| Formula | System | Functional | Result |
|---|---|---|---|
| wurtzite aluminum nitride | substitutional tin on the aluminum site, charge +1 | PBEsol | distance between Sn and its 3 nearest N neighbours 2.03 Å; Sn–N stretching force constant for the 3 nearest N neighbors 13.4 eV/Å²; 4th shortest Sn–N interatomic distance 2.05 Å; spring constant along the line from tin to the 4th closest nitrogen atom 11.4 eV/Å² |
| zincblende boron nitride | substitutional tin on the boron site, charge +1 | r2SCAN | distance between Sn and its 4 nearest N neighbours 1.89 Å; Sn–N stretching force constant for the 4 nearest N neighbors 29.0 eV/Å² |